TeSe5 in C2; PBEsol+D3(BJ); formation energy from the elements 0.0 eV/atom
Y2O3 in R-3c; PBEsol; formation energy from the elements -3.6 eV/atom [experimental value: Y2O3 (cubic, Ia-3): formation enthalpy -455.4 kcal/mol, or -3.95 eV/atom (298 K)]
AgCu2Sn in P-6m2; PET-OMAD-S (machine-learned potential); formation energy from the elements 0.2 eV/atom
VS2 in R-3m, 2D slab, thickness 1 layer; PBE+D3(BJ); formation energy from the elements -0.9 eV/atom